First-principles data

formula, symmetry, method, result, experimental value
cotunnite-type CaH2, -, optB86b-vdW, density ρ 2.01 g/cm3; energy relative to the most stable decomposition products -346 meV atom⁻¹, "density = 1.9 g/cm³ (orthorhombic, calculated from unit cell)"
monoclinic TiSc2N3, C2/m, r²SCAN, density ρ 4.69 g/cm3; energy relative to the most stable decomposition products 4 meV atom⁻¹; atomisation energy per atom 6.62 eV/atom; DOS(EF) 0.24 per eV per atom, -
YInS3, Pnma, r²SCAN, density ρ 4.73 g/cm3; energy relative to the most stable decomposition products 84 meV atom⁻¹; atomisation energy per atom 4.58 eV/atom, -
Mg2OSe, Pmmn, r²SCAN, density ρ 3.95 g/cm3; energy relative to the most stable decomposition products 71 meV atom⁻¹; atomisation energy per atom 4.35 eV/atom, -
monoclinic SnCdCu2Se3S, Cm, r²SCAN, density ρ 5.51 g/cm3; energy relative to the most stable decomposition products 13 meV atom⁻¹; atomisation energy per atom 3.30 eV/atom, -
tetragonal Zn4MgTe5, I-4, r²SCAN, density ρ 5.19 g/cm3; energy relative to the most stable decomposition products 10 meV atom⁻¹; atomisation energy per atom 2.55 eV/atom, -
trigonal Ge5As2Te8, P-3m1, r2SCAN+rVV10, density ρ 6.33 g/cm3; energy relative to the most stable decomposition products 37 meV atom⁻¹; atomisation energy per atom 3.11 eV/atom; DOS(EF) 0.00 per eV per atom, "density = 6.31 g/cm³ (trigonal, X-ray density)"
orthorhombic AuY2Si3, Fmmm, r²SCAN, density ρ 6.41 g/cm3; energy relative to the most stable decomposition products -25 meV atom⁻¹; atomisation energy per atom 5.12 eV/atom; DOS(EF) 0.32 per eV per atom, -